{"formula": "alpha-alumina", "case": "complex of Zn replacing Al and C replacing Al (Zn_Al–C_Al), charge +1, spin 1/2, about C1 symmetry, nucleus: Zn with 5 O at 1.93 to 2.14 Å, part of the defect, 1.94 Å from the atom with the most spin", "xc": "PBEsol on HSE06 geometries", "quadrupole coupling eQVzz/h of ⁶⁷Zn [MHz]": 20.1, "net spin on the atom (in its Voronoi cell) [electrons]": 0.059}
{"formula": "the product complex of the gas-phase ligand exchange RhCl(CO)2 + BBr3 → RhBr(CO)2 + BBr2Cl", "case": "singlet", "xc": "PW6B95-D3(BJ)//ωB97X-D3(BJ)", "remark": "not checked against measurements", "enthalpy at 298 K relative to the separated reactants [kJ/mol]": -132.0}
{"formula": "pristine molybdenum (110) substrate", "case": "C atom (bonded to 3 H and C; one of 8 alike) of intact adsorbed Ti(OiPr)4, coverage 0.65 × 10¹⁴ cm⁻²", "xc": "PBEsol ΔSCF on r2SCAN+rVV10 geometries", "remark": "its lab check passed, but had no case like this", "core-level C 1s binding energy (from the Fermi level, calibrated to one measured line) [eV]": 285.16}
{"formula": "Si vacancy in the terminating Si layer of C49 TiSi2(021)", "case": "most stable of the surface-atom displacements tried in the original surface cell", "xc": "DFT (PBEsol)", "remark": "not checked against measurements; its lowest form is 2 × Si vacancy plus Si adatom; may depend on the cell's size; uses lower magnetic states in which it wasn't relaxed", "effective formation energy (against the bulk, stoichiometric crystal at 300 °C) [eV]": 0.18}
{"formula": "beta-gallium oxide", "sg": "C2/m, #12", "case": "complex of Ti replacing Ga and Ca replacing Ga (Ti_Ga–Ca_Ga), defect charge 0, Ga site with CN = 6, host d(Ga–O) = 1.94–2.07 Å", "xc": "DFT (r2SCAN)", "Bader charge of O (one atom 3.4 Å from the defect's centre) [e]": -1.31, "Bader charge of O (mean over 3 atoms 3.6 Å from the defect's centre) [e]": -1.31, "Bader charge of Ga (mean over 2 atoms 4.1 Å from the defect's centre) [e]": 2.00, "Bader charge of Ga (mean over 2 atoms 4.6 Å from the defect's centre) [e]": 2.00}
{"formula": "initially bare Si(111), with adatoms and rest atoms (2×2), after adsorbing 7.8 Cl per nm²", "case": "reaction HCl(g) → Cl(surface) + 1/2 H2(g), 1.53 nm² cell", "xc": "r2SCAN+rVV10", "remark": "this method missed its lab check on metals; a rebuilt layer, which a real surface needn't reach", "mean reaction energy (from zero up to this coverage) [eV]": -1.76}
{"formula": "V_O near the Al2O3/InP(001) interface (In-terminated InP)", "case": "0.1 Å into the amorphous Al2O3 from interface 1, the upper cation-terminated (001) face of InP against Al2O3, total charge 0, reaction: the O vacancy + H2 → 2 H on its cations", "xc": "DFT (r2SCAN)", "remark": "one path at one site in one model; not checked against measurements", "forward barrier [eV]": 0.90}
{"formula": "reaction H2O2 + Si(OH)2(NHSiH3)2 → SiH3(NH2) + Si(OH)2(OOH)(NHSiH3) in aqueous solution", "case": "solutes in molecular (undissociated) form, 1 M in pure water, implicit solvation only", "xc": "DLPNO-CCSD(T)/CBS//B3LYP-D4 plus ωB97M-V/SMD solvation", "remark": "checked against only a few measurements", "Gibbs energy of reaction at 25 °C [kJ/mol]": -13.9}
{"formula": "non-crystalline In–Ga–Zn oxide with [In]:[Ga]:[Zn] = 3:1:1", "case": "O atom (bonded to 2 In and 1 Ga at 1.82 to 2.20 Å), undefected host, quenched structure no. 6", "xc": "DFT (r2SCAN)", "remark": "such values missed their lab check; a learned potential made the glass", "quadrupole coupling C_Q of ¹⁷O [MHz]": 4.80, "field-gradient asymmetry η": 0.52}
{"formula": "BN (boron nitride)", "case": "N primary knock-on atom (PKA), hexagonal BN structure, atom with 3 B neighbours, 192 atoms at 0 K, lattice from r2SCAN+rVV10, recoil direction [0 -1 1 0.32] (63° from a bond), passing 1.2 Å from the B atom 2.6 Å along the path", "xc": "r2SCAN molecular dynamics", "remark": "not checked against measurements", "threshold displacement energy (for any lasting damage) [eV]": 23.7, "threshold displacement energy (for a Frenkel pair, not necessarily of the struck atom) [eV]": 23.7}
{"formula": "the gas-phase protolysis MoCl2F2 + HF → MoClF3 + HCl", "xc": "transition-state theory with Eckart tunneling on r2SCAN-D4//ωB97X-D3(BJ)", "remark": "the same calculation in ωB97M-V missed its lab check on rates", "log10 of the rate constant in cm³ molecule⁻¹ s⁻¹ (100 °C, high-pressure limit)": -18.2, "log10 of the rate constant in cm³ molecule⁻¹ s⁻¹ (200 °C, high-pressure limit)": -17.1, "log10 of the rate constant in cm³ molecule⁻¹ s⁻¹ (300 °C, high-pressure limit)": -16.4, "log10 of the rate constant in cm³ molecule⁻¹ s⁻¹ (400 °C, high-pressure limit)": -15.8}
{"formula": "MoCl5* on rutile TiO2(110) fluorinated with 5.2 on-top and 5.2 bridging F per nm²", "case": "adsorbed without dissociation, 0.87/nm²", "xc": "RPBE-D3//r2SCAN+rVV10", "remark": "not checked against measurements; the gap nearly closes, so it's sensitive to the cell and method; depends on the slab's thickness; the surface is metastable, as it has a lower form", "adsorption energy (negative if bound) [eV]": -0.64}